First-principles data

Task: estimate the r2SCAN+rVV10 result for CsK3In2Cl6 (cesium potassium indium chloride) (space group C2/m).
Answer: ⟨V_Bader⟩(Cs) 37.6 Å^3, ⟨V_Bader⟩(K) 21.5 Å^3, ⟨V_Bader⟩(In) 32.8 Å^3 and ⟨V_Bader⟩(Cl) 37.3 Å^3

Task: estimate the r²SCAN result for NaLiCe2S4 (sodium lithium cerium sulfide) (space group Imma).
Answer: ⟨V_Bader⟩(Na) 9.4 Å^3, ⟨V_Bader⟩(Li) 4.5 Å^3, ⟨V_Bader⟩(Ce) 20.1 Å^3 and ⟨V_Bader⟩(S) 34.7 Å^3

Q: What does r²SCAN give for RhCu4Zn (space group C2/m)?
A: The ⟨V_Bader⟩(Rh) is 15.8 Å^3, the ⟨V_Bader⟩(Cu) is 11.5 Å^3 and the ⟨V_Bader⟩(Zn) is 11.3 Å^3.

Task: estimate the r2SCAN+rVV10 result for K6BaI8 (space group Fm-3m).
Answer: ⟨V_Bader⟩(K) 23.0 Å^3, ⟨V_Bader⟩(Ba) 29.2 Å^3 and ⟨V_Bader⟩(I) 62.3 Å^3

Task: estimate the r2SCAN+rVV10 result for SrFeZnP (space group P4/nmm).
Answer: ⟨V_Bader⟩(Sr) 20.0 Å^3, ⟨V_Bader⟩(Fe) 11.6 Å^3, ⟨V_Bader⟩(Zn) 26.2 Å^3 and ⟨V_Bader⟩(P) 23.8 Å^3

Q: What does r²SCAN give for Li2UO4 (lithium uranium oxide) (space group Pnma)?
A: The ⟨V_Bader⟩(Li) is 3.1 Å^3, the ⟨V_Bader⟩(U) is 14.3 Å^3 and the ⟨V_Bader⟩(O) is 15.2 Å^3.

Q: What does r²SCAN give for NaLi2RuH5 (sodium lithium ruthenium hydride) (space group Immm)?
A: The ⟨V_Bader⟩(Na) is 8.9 Å^3, the ⟨V_Bader⟩(Li) is 3.6 Å^3, the ⟨V_Bader⟩(Ru) is 18.3 Å^3 and the ⟨V_Bader⟩(H) is 9.4 Å^3.

Q: What does r²SCAN give for PuAl3 (space group R-3m)?
A: The ⟨V_Bader⟩(Pu) is 22.7 Å^3 and the ⟨V_Bader⟩(Al) is 18.1 Å^3.

Q: What does r2SCAN+rVV10 give for Li3NpCl8 (lithium neptunium chloride) (space group R-3m)?
A: The ⟨V_Bader⟩(Li) is 3.7 Å^3, the ⟨V_Bader⟩(Np) is 16.8 Å^3 and the ⟨V_Bader⟩(Cl) is 31.3 Å^3.

Q: What does r²SCAN give for perovskite SrHfS3 (space group Pnma)?
A: The ⟨V_Bader⟩(Sr) is 18.6 Å^3, the ⟨V_Bader⟩(Hf) is 12.2 Å^3 and the ⟨V_Bader⟩(S) is 28.5 Å^3.

Task: estimate the r²SCAN result for Cu2Ga intermetallic (space group Pnma).
Answer: ⟨V_Bader⟩(Cu) 12.1 Å^3 and ⟨V_Bader⟩(Ga) 13.2 Å^3

Q: What does r2SCAN+U give for KNaCuSi4O10 (space group P-1)?
A: The ⟨V_Bader⟩(K) is 19.6 Å^3, the ⟨V_Bader⟩(Na) is 9.2 Å^3, the ⟨V_Bader⟩(Cu) is 11.3 Å^3, the ⟨V_Bader⟩(Si) is 2.8 Å^3 and the ⟨V_Bader⟩(O) is 17.2 Å^3.